With DFT (PBEsol), we obtain for Zr substituting for Ba in Ba2Mg3Ag (space group R-3m) (1 in 8) a density of states within about 0.4 eV of the Fermi level of 0.897 states/eV per atom.
Calculations on neutral Co on the W site ($\mathrm{Co_{W}}$) in intermetallic WCo$_2$Ga (space group P4/mmm) (32 atoms/cell) with SOGGA11 yield a density of states within about 0.4 eV of the Fermi level of 0.759 states/eV per atom.
Calculations on WC-type ruthenium monoboride with AM05 yield a density of states within about 0.4 eV of the Fermi level of 0.311 states/eV per atom.
Calculations on a neutral Pt vacancy ($\mathrm{V_{Pt}}$) (12-fold site) in platinum silicide Pt$_4$Si (space group P4/nmm) (40 atoms/cell) with r2SCAN meta-GGA yield a density of states within about 0.4 eV of the Fermi level of 0.613 states/eV per atom.
With DFT-LDA, we obtain for Nb substituting for Ti in C15 TiCo2 (space group Fd-3m) (1 in 8) a density of states within about 0.4 eV of the Fermi level of 1.424 states/eV per atom.
With DFT (PBEsol), we obtain for a neutral Ni vacancy ($\mathrm{V_{Ni}}$) (site 1 of 3) in lanthanum nickel gold antimonide La$_2$Ni$_4$AuSb$_3$ (space group P-4m2) (30 atoms/cell) a density of states within about 0.4 eV of the Fermi level of 0.593 states/eV per atom.
With r2SCAN meta-GGA, we obtain for the calcium iron oxide Ca$_3$FeO (space group Pm-3m) a density of states within about 0.4 eV of the Fermi level of 1.237 states/eV per atom, a spin polarisation near the Fermi level of -60.29 % and a largest spin moment on one atom of 3.040 μB.
Calculations on As$_2$PPd$_6$Sn$_3$Sr$_3$ (space group Fmm2) with SOGGA yield a density of states within about 0.4 eV of the Fermi level of 0.470 states/eV per atom.
With WC, we obtain for a substitutional Ga impurity at the As site ($\mathrm{Ga_{As}}$) in AsFe$_2$PSr (space group I4mm) (1-in-5 replacement) a density of states within about 0.4 eV of the Fermi level of 0.733 states/eV per atom.
Calculations on a neutral Te-on-Zr antisite in ZrPdTe4 (space group P-3m1) (24-atom cell) with r²SCAN+rVV10 yield a density of states within about 0.4 eV of the Fermi level of 0.386 states/eV per atom.
With HSE06 hybrid DFT, we obtain for Au4 La1 Mg1 Zn2 (space group No. 166) a density of states within about 0.4 eV of the Fermi level of 0.371 states/eV per atom.
With r²SCAN+SOC, we obtain for intermetallic Sc$_4$FeRh$_3$ (space group I4/mmm) a density of states within about 0.4 eV of the Fermi level of 0.403 states/eV per atom.